Computed values

With rVV10, we obtain for Al_Nb (site 3 of 3) in 4Ha-NbSe2 (1-in-12 replacement) an average DOS within approximately ±0.4 eV of the Fermi level of 0.712 states/eV per atom.